Calculated properties

Formula	Symmetry	Case	Functional	Remark	Result
AlH(CH3)2 + TaI5 → AlH(CH3)2I + TaI4 reaction with all species adsorbed on Al-terminated Al3Ta(110)	-	-	r2SCAN+rVV10//rev-vdW-DF2	the same calculation in rev-vdW-DF2 missed its lab check; only an estimate, as no saddle converged	activation barrier from the separately adsorbed reactants 0.71 eV
cyclo[CH2CH2CHCHCH] adsorbed on Cu(111)	-	-	rev-vdW-DF2	-	net Bader charge on the adsorbate -0.19 e; work function change on adsorption (one adsorbate per 0.9 nm²) -0.86 eV; highest harmonic wavenumber of the adsorbate 3099 cm-1
amorphous 3:1:2 indium-gallium-zinc oxide	-	O atom (bonded to 3 In and 1 Ga; 3.98 Å from the defect) at interstitial H (charge -1; as a hydroxyl; nearest metals Ga at 2.4 Å, In at 2.6 Å, In at 2.7 Å, Zn at 3.3 Å and In at 3.6 Å)	HSE06 on r2SCAN geometries	such values missed their lab check; a learned potential made the glass; it may ionize in a larger cell; metals trap two of the electrons, and in HSE06 such forms are almost never as stable as charge +1	quadrupole coupling C_Q of ¹⁷O 2.62 MHz
Ni-doped Σ19 (116)[1-10] symmetric tilt grain boundary in bcc Mo	-	on a Mo site at a distance of 2.3 Å from the grain boundary plane, 1 solute atom per 0.61 nm² of boundary	DFT (r2SCAN)	this method missed its lab check	segregation energy from a substitutional site in bulk Mo (negative if bound) -0.60 eV
a-HfO2 (6.7 OH/nm²)	-	reaction O-H* + MoCl5 → O-MoCl4* + HCl at a full inhibitor layer of (dimethylamino)trimethylsilane (bound by SiMe3(NMe2) + H* → SiC3H9* + C2H7N; 2.5 per nm²), less one molecule per cell,, slab cell with a surface area of 1.19 nm²	HSE06-D3(BJ)//r2SCAN+rVV10	not checked against measurements; one patch of a glass that a learned potential made	reaction energy (from the separated reactants to the separated products) -1.70 eV
[Pd(NH3)(H2O)3]²⁺ + NH3 ⇌ [Pd(NH3)2(H2O)2]²⁺ + H2O in water	-	-	ωB97M-V/SMD//B3LYP-D4 with no outer waters	this method missed its lab check; the method's mean absolute error on like measurements is 8.1 log units	log10 of the binding constant at 25 °C 13.2; standard Gibbs energy of reaction at 25 °C -75.1 kJ/mol
fluorinated monoclinic ZrO2(-111), with 18.0 F per nm²	-	etch step HF(g) → F (on 1 Zr) + H (on 1 O) (HF splitting its H-F bond, starting over Zr and O), 1.33 nm² slab model	r2SCAN+rVV10	the surface is metastable, as it has a lower form	highest occupied level of the slab (before the step, relative to vacuum) -9.63 eV; lowest unoccupied level of the slab (before the step, relative to vacuum) -4.92 eV; change in the cell's outward dipole (at the transition state, from the surface before the step) -0.14 e Å
VN	P-6m2, #187	diffusion of interstitial Ru	DFT (r2SCAN)	not checked against measurements	energy of the true interstitial above the lowest form, where it takes a host atom's site 0.40 eV
Pt	Fm-3m, #225	unsupported nanowire of diameter 0.64 nm with its axis along [110], made, 6 atoms/cell, 300 K, I ∥ wire axis	DFT-PBEsol	not checked against measurements	ballistic conductance 7.07 G₀; ballistic conductance per cross-sectional area 1.68 ×10¹⁵ S/m²; ratio to the bulk's ballistic conductance per area 0.788; ratio to the bulk's conductivity (at the same constant relaxation time) 0.651; share of the ballistic conductance in the majority spin channel 50 %
non-crystalline InGaZnO4 formed by cooling at 3 kelvin per picosecond	-	O atom (bonded to 1 In and 3 Zn; 3.36 Å from the defect) at an O vacancy (charge 0; the missing O was bonded to 1 Ga and 3 Zn; nearest metals Ga at 1.6 Å, Zn at 1.8 Å, Zn at 1.8 Å, Zn at 3.1 Å and Ga at 3.4 Å)	HSE06 on r2SCAN geometries	such values missed their lab check; a learned potential made the glass	quadrupole coupling C_Q of ¹⁷O 3.16 MHz
amorphous In-Ga-Zn oxide (In:Ga:Zn = 4:1:1)	-	O atom (bonded to 2 In, 1 Ga and 1 Zn at 1.90 to 2.27 Å), defect-free, quenched sample 1	DFT (r2SCAN)	such values missed their lab check; a learned potential made the glass; the sign means little, as η is near 1	quadrupole coupling C_Q of ¹⁷O -2.56 MHz; field-gradient asymmetry η 0.94
an isolated pair of neutral Nb and Tc atoms	-	lowest electronic state found, the interaction energy over the bare nuclei's repulsion	scalar-relativistic r2SCAN	not checked against measurements	screening function (0.7 Å apart) 0.0237; screening function (0.8 Å apart) 0.0162; screening function (0.9 Å apart) 0.0107
dissociative ionization of gaseous BeBr2 into BeBr + Br⁺ + 2 e⁻ by electron impact	-	-	B2GP-PLYP-D3(BJ)//ωB97X-D3(BJ)	not checked against measurements	thermochemical threshold energy at 0 K 16.39 eV
ZnO	P6_3mc, #186	1/3[-12-10](10-10) slip, glide-plane interlayer distance 1.83 Å, compressed 3% perpendicular to the slip plane, enthalpy at that constant normal stress	PBEsol on r2SCAN geometries	not checked against measurements	unstable stacking fault energy (relaxed only along the normal) 1124 mJ/m²
free pair of neutral cadmium and tellurium atoms	-	lowest-energy electronic state found	scalar-relativistic r2SCAN	-	highest occupied orbital energy (2.4 Å apart) -5.22 eV; highest occupied orbital energy (2.6 Å apart) -5.07 eV
single Ir atom on unsupported monolayer hexagonal BN with one B vacancy at 6% equibiaxial tensile strain	-	-	rev-vdW-DF2 on r2SCAN+rVV10 geometries	the same calculation in r2SCAN+rVV10 missed its lab check	binding energy (at its deepest site, against the free atom, positive if bound) 9.97 eV; energy relative to the free atom (at the transition state for passing through) -9.25 eV; energy relative to an adatom on the pristine sheet (at its deepest site) -8.23 eV; energy relative to an adatom on the pristine sheet (at the transition state for passing through) -7.51 eV
wurtzite AlN	-	Ca substituting for Al, direction-averaged, q = -1, n_def = 1e20 cm⁻³, carrier-phonon scattering not included	PBEsol (partly with r2SCAN force constants) + T-matrix and Boltzmann transport	the same calculation in r2SCAN missed its lab check on dopants that give free carriers; the defect's scattering is probably a little low	lattice thermal conductivity at 300 K (with only the defect's force-constant change) 163 W/(m K)
amorphous In2O3	-	O atom (bonded to 4 In at 2.08 to 2.34 Å), defect-free, quenched sample 4	LAK on r2SCAN geometries	such values missed their lab check; a learned potential made the glass	quadrupole coupling C_Q of ¹⁷O 2.69 MHz
c-C(CHCH2)CHCHCHCHCH/Ru(10-15)	-	-	detailed balance with unit sticking on RPBE//rev-vdW-DF2	the same calculation in rev-vdW-DF2 missed its lab check on binding energies	log10 of the desorption rate constant in s⁻¹ (200 °C) -0.5; log10 of the desorption rate constant in s⁻¹ (300 °C) 2.9; log10 of the desorption rate constant in s⁻¹ (400 °C) 5.3
a free-standing (001) film of 6 cation layers cut from tetragonal (P42/nmc) Hf0.5Zr0.5O2	-	indexed on a 3.6 × 3.6 × 5.2 Å cell, Hf and Zr in alternate planes, with 2 × (O replaced by NH) on each face per 26 Å² cell	one-shot HSE06 on r2SCAN+rVV10 orbitals and geometries	not checked against measurements; it may have no barrier to the lower form; only metastable	surface energy (mean of both faces, relative to the crystal and free NH3 and H2O at 0 K) 2.7 J/m²; energy relative to the bulk monoclinic (P21/c) phase and free NH3 and H2O at 0 K 839.4 meV per cation; energy change from the bare film (per O replaced by NH, taking up NH3 and giving off H2O, negative if favorable) 1.104 eV
C15 MgCu2	-	single-crystalline, (001) top surface, I ∥ [110], specularity parameter p = 0 at all surfaces	r2SCAN + a Boltzmann size-effect model	not checked against measurements; its bulk resistivity comes from a calculation that missed its lab check	thin-film resistivity at 295 K (5 nm thick) 9.94 μΩ cm; thin-film resistivity at 295 K (10 nm thick) 7.66 μΩ cm; thin-film resistivity at 295 K (20 nm thick) 6.25 μΩ cm
a-SiO2 (4.1 OH/nm²)	-	Si atom (in C6H14NSi; bonded to N and 2 C, and to O of the surface) of the adsorbed product of the step O-H* + SiMe3(NC4H8) → O-SiMe2(NC4H8)* + CH4, 0.69 nm⁻² coverage	r2SCAN ΔSCF on r2SCAN+rVV10 geometries	its lab check passed, but had no case like this; one small patch, and a learned potential made the glass; the surface is metastable, as it has a lower form; the product may have lower forms	core-level Si 2p3/2 binding energy (from the vacuum level of the adsorbate-free surface, calibrated to one measured line) 107.02 eV; core-level Si 2p3/2 binding-energy shift (relative to the substrate's own line) -1.84 eV; initial-state part of the Si 2p3/2 shift (relative to the substrate's own line) -1.61 eV; final-state (screening) part of the Si 2p3/2 shift (relative to the substrate's own line) -0.23 eV
gas-phase dissociative electron attachment e⁻ + MoCl5(NHMe) → MoCl5 + NHMe⁻	-	-	r2SCAN-D4//ωB97X-D3(BJ)	not checked against measurements	thermochemical threshold energy at 0 K 1.35 eV
MgIn3	Pm-3m, #221	DFT-r2SCAN optimised crystal structure	r2SCAN + Boltzmann transport with a constant relaxation time	this method missed its lab check on Hall coefficients for a constant mean free path; the mean Hall coefficient's sign depends on the scattering that is assumed	ordinary weak-field Hall coefficient at 295 K (negative if electron-like) -0.204 ×10⁻¹⁰ m³/C
NbSi2	P6222	0.2 at.% excess Si	RPBE + transition-state theory with r2SCAN vibrations	the same calculation in r2SCAN missed its lab check on diffusion in compounds; a lower path may exist	Arrhenius activation energy at 300 °C of the net-transport (not tracer) diffusivity of Nb (along c) 3.73 eV; log10 of the net-transport (not tracer) diffusivity of Nb in cm²/s at 100 °C (along c) -54.3; log10 of the net-transport (not tracer) diffusivity of Nb in cm²/s at 300 °C (along c) -36.5; log10 of the net-transport (not tracer) diffusivity of Nb in cm²/s at 400 °C (along c) -31.7
TiO2:Al (rutile, 2 Al_Ti + 1 V_O in 8 f.u.)	-	single-domain epitaxial (001) film at 0 K, biaxial strain of -2%, fixed cell, most stable of the arrangements tested, Cm phase, ideal rutile frame with a ≤ b	DFT-PBEsol	the same calculation in r2SCAN+rVV10 missed its lab check; undoped rutile TiO2 comes out much too soft	lowest principal static permittivity 28.9; middle principal static permittivity 33.7; highest principal static permittivity 72.4
a-Al2O3 (7.2 OH/nm²)	-	N atom (bonded to 2 C and Mo, and to Al of the surface) of intact adsorbed Mo(NMe2)4, 0.90 nm⁻² coverage	PBEsol ΔSCF on r2SCAN+rVV10 geometries	not checked against measurements; one small patch, and a learned potential made the glass; the surface is metastable, as it has a lower form; at best metastable, as a reacted form is lower	core-level N 1s binding-energy shift (relative to N bonded to 2 C and Mo in gaseous Mo(NMe2)4) 0.54 eV
gas-phase EI fragmentation InH(OH2) + e⁻ → [In(OH2)]⁺ + H + 2e⁻	-	-	ωB97M-V//ωB97X-D3(BJ)	not checked against measurements	thermochemical threshold energy at 0 K 7.65 eV
LaF3 (bulk)	P-3c1	etch reaction LaF3(s) + 3 HNMe2(g) → La(NMe2)3(g) + 3 HF(g)	rev-vdW-DF2//r2SCAN+rVV10	only r2SCAN+rVV10 has a lab check's verdict	overall reaction energy per atom removed 8.38 eV
amorphous 5:1:6 indium-gallium-zinc oxide	-	O atom (bonded to 2 In, 1 Ga and 1 Zn; 2.96 Å from the defect) at interstitial H (charge +1; as a hydroxyl; nearest metals Zn at 2.6 Å, Ga at 2.7 Å, Zn at 2.8 Å, Zn at 2.8 Å and In at 2.9 Å)	DFT (r2SCAN)	such values missed their lab check; a learned potential made the glass	quadrupole coupling C_Q of ¹⁷O -1.04 MHz; field-gradient asymmetry η 0.64
free pair of neutral technetium and antimony atoms	-	lowest-lying state found, central collision (b = 0), energy in the centre-of-mass frame	scalar-relativistic Hartree-Fock	not checked against measurements	distance of closest approach (at 1 eV) 2.305 Å; distance of closest approach (at 3 eV) 2.104 Å; distance of closest approach (at 10 eV) 1.830 Å; distance of closest approach (at 30 eV) 1.549 Å; distance of closest approach (at 100 eV) 1.239 Å; distance of closest approach (at 300 eV) 0.963 Å
surface-bound AlCl on the (0001) facet of cobalt	-	lateral cell area: 0.85 nm²	optB88-vdW//rev-vdW-DF2	not checked against measurements; lies above a mixture of thinner and denser layers in rev-vdW-DF2	mean adsorption energy per adsorbate (negative if bound) (3.5 per nm²) -2.67 eV; mean adsorption energy per adsorbate (negative if bound) (4.7 per nm²) -2.70 eV